r2SCAN ΔSCF on r2SCAN+rVV10 geometries predicts that a Zn atom (bonded to 2 O of the surface) of the adsorbed product of the step O-H* + O-Zn(OH)* → (O)2Zn* + H2O (earlier: ZnMe2 binds at O-H and loses Me as CH4, then H2O replaces the grafted group's Me with OH, releasing CH4) on amorphous SiO2 with a surface OH density of 4.1 nm⁻² (surface coverage 0.69 nm⁻²) (remark: its lab check passed, but had no case like this; one small patch, and a learned potential made the glass; the surface is metastable, as it has a lower form; its calibration, in a metal, may not carry over; the product may have lower forms) has a Zn 2p3/2 binding energy (referenced to the vacuum level of the adsorbate-free surface, calibrated to one measured line) of 1029.04 eV.